Computed values

With ωB97M-V//ωB97X-D3(BJ), we obtain for the gas-phase dissociative electron attachment e⁻ + MoMe(CO) → Mo(CO)⁻ + CH3 (remark: not checked against measurements; a ground state's spin is unsure; spin-contaminated) a thermochemical threshold at 0 K of 1.84 eV.
Calculations on pristine AlN(10-10) after adsorption of 4.3 HF/nm² (0.93 nm² cell) with r2SCAN+rVV10 yield a N_broken (back bonds, per cell) of 0.0.
With ωB97X-D3(BJ), we obtain for the gas-phase adduct of IrCl(CO)2 with NH3 preceding oxidative addition to form IrH(NH2)Cl(CO)2 (singlet) a N-H internuclear distance for the bond broken in going from reactants to products of 1.02 Å, a MBO of the N–H bond that breaks in the reaction of 0.95, an iridium–nitrogen distance for the bond that the reaction forms of 2.14 Å, an Ir-N MBO (bond formed on reaction) of 0.48, an iridium–hydrogen distance for the bond that the reaction forms of 2.59 Å and an Ir-H MBO (bond formed on reaction) of 0.00.
With r2SCAN molecular dynamics, we obtain for a recoil event initiated on the nitrogen sublattice of silicon nitride (β-Si3N4 structure, off the threefold axes, bonded to 3 Si, 182-atom cell at 0 K, kicked along [-0.5 1 -0.5 -0.02], 62° from pointing at a bonded neighbour, on a line that passes 0.0 Å from the N atom 4.8 Å ahead, one trajectory after a recoil of 29.7 eV) a PKA displacement at t = 25.64 fs of 2.10 Å, a PKA displacement at t = 39.35 fs of 2.24 Å, a PKA displacement at t = 60.17 fs of 2.64 Å, a PKA displacement at t = 86.56 fs of 2.99 Å, a PKA displacement at t = 131.6 fs of 2.69 Å and a PKA displacement at t = 196.33 fs of 2.33 Å.
Calculations on F adatom on Si-terminated tetragonal MoSi2(112) with detailed balance with unit sticking on RPBE//rev-vdW-DF2 (remark: the same calculation in rev-vdW-DF2 missed its lab check on binding energies) yield a common logarithm of the desorption rate coefficient k_des in s⁻¹ at 200 °C of -40.5, a common logarithm of the desorption rate coefficient k_des in s⁻¹ at 300 °C of -30.9 and a common logarithm of the desorption rate coefficient k_des in s⁻¹ at 400 °C of -24.1.
With HSE06 on r2SCAN geometries, we obtain for a Zn atom (bonded to 4 O; 2.97 Å from the defect) at interstitial H (charge +1; as a hydroxyl; nearest metals Zn at 2.3 Å, Ga at 2.5 Å, In at 2.6 Å, Zn at 2.8 Å and In at 2.9 Å) in low-density a-InGaZnO4 model with ρ = 5.53 g·cm⁻³ (remark: such values missed their lab check; a learned potential made the glass) a ⁶⁷Zn quadrupolar coupling constant C_Q of 4.6 MHz.
Calculations on HF on hydroxylated α-Al2O3(0001) (5.1 terminal OH, 5.1 bridging OH per nm²) (coverage 0.73 per nm², intact) with HSE06-D3//r2SCAN+rVV10 (remark: not checked against measurements; at best metastable, as a reacted form is lower in r2SCAN+rVV10) yield an E_ads (negative for stable adsorption) of -0.83 eV.
With PBEsol on r2SCAN geometries, we obtain for B on Ta's site in amorphous Ta2N (mean over sites) (remark: not checked against measurements; a learned potential made the glass; some hops don't start from their lowest state; sites were chosen for an easy hop of the host's atom) a jump barrier into an adjacent tantalum vacancy of 0.37 eV.
Calculations on the gas-phase dissociative ionization e⁻ + SiHFClI → SiHFCl⁺ + I + 2 e⁻ with PBE0-D3(BJ)//ωB97X-D3(BJ) (remark: not checked against measurements) yield a thermochemical threshold at 0 K of 11.36 eV.
Calculations on gas-phase CO elimination from Co(CO)(NO)(PH3)⁻ yielding Co(NO)(PH3)⁻ with ωB97M-V//ωB97X-D3(BJ) (remark: not checked against measurements; unsure, as CCSD(T) disagrees; spin-contaminated) yield a 0 K dissociation energy of 1.71 eV.
Calculations on CH on P's site in free-standing monolayer phosphorene with DFT-HSE06 (remark: such sites, shapes and spins missed their lab check) yield a total spin magnetization for charge state 0 of 0.0 Bohr magnetons.
Calculations on an In atom (bonded to 6 O; 2.95 Å from the defect) at interstitial H (charge -1; as a hydroxyl; nearest metals Ga at 2.5 Å, Ga at 2.7 Å, In at 2.8 Å, In at 3.0 Å and Ga at 3.2 Å) in amorphous mixed oxide of indium, gallium and zinc in the atomic proportions 2:3:1 with DFT-r2SCAN (remark: such values missed their lab check, which had only other elements; a learned potential made the glass; it may ionize in a larger cell; metals trap two of the electrons, and in HSE06 such forms are almost never as stable as charge +1; the sign means little, as η is near 1) yield a ¹¹⁵In quadrupolar coupling constant C_Q of -214 MHz and an asymmetry parameter η of the electric field gradient tensor of 0.93.
With RPBE//rev-vdW-DF2, we obtain for the reaction Pt(CH3)3Cp(g) + SiH3N(CH3)2(g) → PtSi(s) + CpH(g) + CH3NCH2(g) + 3/2 C2H4(g) + 3 H2(g) (remark: this method missed its lab check, putting depositions too far uphill) an electronic energy of reaction of -0.05 eV, a free energy of reaction, ΔGr, at 200 °C and a partial pressure of 1 bar for each gas of -3.22 eV, a free energy of reaction, ΔGr, at 300 °C and a partial pressure of 1 bar for each gas of -3.77 eV and a free energy of reaction, ΔGr, at 400 °C and a partial pressure of 1 bar for each gas of -4.33 eV.
Calculations on the gas-phase dissociation TaMeCl⁺ → TaCl⁺ + CH3 with ωB97M-V//ωB97X-D3(BJ) (remark: not checked against measurements) yield a 0 K dissociation energy of 3.52 eV.
Calculations on HfCl4 adsorbed on fluorinated monoclinic HfO2(-111), with 18.3 F per nm² (coverage 0.76 per nm², intact) with r2SCAN+rVV10 (remark: partly dissociated, with a bond stretched by over 18%; the surface is metastable, as it has a lower form; a bond of the surface opens) yield an energy cost of deforming the surface to its adsorbed geometry of 2.36 eV, an adsorbate deformation energy of 1.83 eV, an interaction term of the adsorption energy, with adsorbate and surface in their deformed geometries of -5.23 eV, a nonlocal vdW term of the adsorption energy of -0.54 eV, a change in vibrational zero-point energy (ZPE) due to adsorption of 0.03 eV and a maximum harmonic frequency of the adsorbate of 398 cm^-1.
Calculations on the step MoI* + H* ⟶ HI* + Mo* on the Mo(321) slab with harmonic transition-state theory on rev-vdW-DF2 (remark: this method missed its lab check on barriers; no saddle, and the path may rise further) yield a log₁₀(k1/s⁻¹), forward step, per site with θ = 1 for each adsorbed reactant, T = 200 °C of -13.5, a log₁₀(k1/s⁻¹), forward step, per site with θ = 1 for each adsorbed reactant, T = 300 °C of -8.7 and a log₁₀(k1/s⁻¹), forward step, per site with θ = 1 for each adsorbed reactant, T = 400 °C of -5.3.
With DFT-r2SCAN, we obtain for an O atom (neighbours Ga at 1.86 Å (which has 3 O), Ga at 1.97 Å (5 O), In at 2.13 Å (5 O); 2.78 Å from the defect) at an O vacancy (charge +1; the missing O was bonded to 2 Ga and 1 Zn; nearest metals Zn at 1.8 Å, Ga at 1.8 Å, Ga at 2.9 Å, Ga at 3.2 Å and Ga at 3.2 Å) in amorphous mixed oxide of indium, gallium and zinc in the atomic proportions 1:2:1 (remark: not checked against measurements; a learned potential made the glass; this form is never the stable one in HSE06) a Fermi contact coupling A_iso of ¹⁷O of -35.3 MHz, a smallest-magnitude ¹⁷O A-tensor principal component of -26.8 MHz, a principal value of A(¹⁷O) with the second-largest magnitude of -27.1 MHz and a ¹⁷O HFC tensor principal value of greatest magnitude of -52.1 MHz.
Calculations on a W atom (in C5O5W; bonded to 5 C, and to 2 Si and Co of the surface) of reacted W(CO)6 (split into C5O5W (on Co and Si) and CO (on Co)) on Si-terminated bare CoSi2(111) surface (outermost trilayer Si-Co-Si) (coverage 0.91 per nm²) with r2SCAN+rVV10 (remark: other products may be lower) yield a shortest W–C bond of 1.99 Å, a maximum W–C bond length of 2.06 Å, a shortest W–Si_surf bond distance of 2.91 Å, a longest adsorbate–surface W–Si bond of 2.93 Å, an adsorbate–surface W–Co bond length of 2.95 Å and a height above the topmost non-hydrogen atom of the adsorbate-free surface of 2.3 Å.
With scalar-relativistic LDA, we obtain for an isolated pair of neutral Ge atoms (lowest electronic state found, spin-unrestricted) (remark: unlike r2SCAN's) a twice the total spin projection (2S_z) at 0.5 Å of 0.00 and a twice the total spin projection (2S_z) at 1.8 Å of 0.00.
Calculations on a fluorine interstitial defect paired with a hydrogen interstitial defect in baddeleyite (zirconia) (charge 0) with DFT-r2SCAN (remark: such values missed their lab check, which had only other elements) yield a ΔEB(Zr 3d) w.r.t. perfect bulk (initial-state approx., 1 atom, 1.9 Å from defect center) of 0.20 eV, a ΔEB(Zr 3d) w.r.t. perfect bulk (initial-state approx., 1 atom, 2.1 Å from defect center) of 0.33 eV, a ΔEB(Zr 3d) w.r.t. perfect bulk (initial-state approx., 1 atom, 2.5 Å from defect center) of 0.20 eV, a ΔEB(Zr 3d) w.r.t. perfect bulk (initial-state approx., 1 atom, 3.7 Å from defect center) of 0.29 eV and a ΔEB(Zr 3d) w.r.t. perfect bulk (initial-state approx., 1 atom, 4.0 Å from defect center) of -0.01 eV.
Calculations on an O vacancy with added N near the interface of amorphous Al2O3 on bixbyite In2O3(001) (1.9 Å into the amorphous Al2O3 from interface 1) with DFT-HSE06 (remark: one site in one model) yield a net spin moment of the cell at charge +1 of 0.00 Bohr magnetons, a d_min of the N atom (bond to O, q = +1) of 1.518 Å and an IAO atomic charge of N for the defect in charge state +1 of -0.65 e.
Calculations on Si–N bond cleavage in Si(NH2)3-N(CH3)SiH3 (a cluster model of SiCN) by OH⁻ in aqueous solution (3 further explicit waters, etchant at 1 mol/L, associative path) with r2SCAN-D4/SMD//B3LYP-D4 (remark: this method missed its lab check) yield a Gibbs energy of the fourth transition state relative to the separated reactants (Si-N breaks and 2 H transfers, 25 °C) of 49.3 kJ/mol and a relative Gibbs energy of the post-reaction complex (25 °C, separated reactants as zero) of -34.5 kJ/mol.
With r2SCAN + T-matrix and Boltzmann transport, we obtain for an erbium atom occupying a silicon lattice site in zinc-blende Ge0.5Si0.5 (ordered model, charge +1, Er relaxed off the site, no free-carrier scattering, 1e20 defects/cm³) (remark: this method missed its lab check on dopants that give free carriers; rough, as its electronic state depends on the k-points; the real, disordered material conducts heat much less well; sensitive to a small gap between the defect's levels) a mean phonon scattering rate at 0.5 THz due solely to defect-induced IFC changes of 0.076 ns⁻¹, a mean phonon scattering rate at 1 THz due solely to defect-induced IFC changes of 1.4 ns⁻¹, a mean phonon scattering rate at 1.5 THz due solely to defect-induced IFC changes of 21 ns⁻¹, a mean phonon scattering rate at 2 THz due solely to defect-induced IFC changes of 100 ns⁻¹, a mean phonon scattering rate at 3 THz due solely to defect-induced IFC changes of 130 ns⁻¹ and a mean phonon scattering rate at 4 THz due solely to defect-induced IFC changes of 100 ns⁻¹.
Calculations on the (430) surface of RuAl [Pm-3m] (unreconstructed, vicinal to (110), lowest-energy edge termination in PBEsol at midway chemical potentials, whose least coordinated atom is Al with 8 neighbours, with 0.5 more Al atoms per period than the crystal and its terraces would have) with RPBE on rescaled PBEsol geometries (remark: not checked against measurements) yield a work function Φ of 4.42 eV.